Pt2Sn [P63/mmc, hexagonal] by GGA-PBEsol → density of states N(E) averaged over approximately EF ± 0.2 eV 0.432 states/eV per atom
TiNi2Pt [P4/mmm] by optB88-vdW → average Fermi velocity 2.312 10⁵ m/s
Si2V [I4/mmm, tetragonal] by HSE (remark: doubtful: it includes the strain energy of another functional's geometry) → structural energy difference relative to the P6422 form 87.81 meV per atom
Ba6SSe3Te2 [C2/m, monoclinic], -2.4% biaxial strain in the (100) plane, other dimensions held by WC → theoretical electronic band gap 1.8 eV
InS [I4/mmm, tetragonal], at 1.5 GPa by HSE → unit cell dimension a 3.951 Å, unit-cell parameter c 11.15 Å, mass per unit volume 5.606 g cm⁻³, average distance from each atom to its closest neighbor 2.502 Å, shortest S–neighbor distance in the first coordination shell 2.502 Å, largest S–ligand distance in the first coordination shell 2.810 Å [experiment: InS (Pnnm) at ambient pressure: density 5.18 g/cm³]
Co2Cu2Ni [P-1, triclinic] by r²SCAN → density of states N(E) averaged over approximately EF ± 0.4 eV 0.725 states/eV per atom, spin polarization near EF -61.57 %, largest local spin magnetic moment μ_spin 1.997 Bohr magnetons
NbO4Ti [I-4m2, tetragonal], +4.5% shear strain between [100] and [001] by r²SCAN → total magnetic moment per atom 0.1 μB per atom
AgPd3Sb6Sn2 [R-3, rhombohedral] by BEEF-vdW → volume 25 Å³ per atom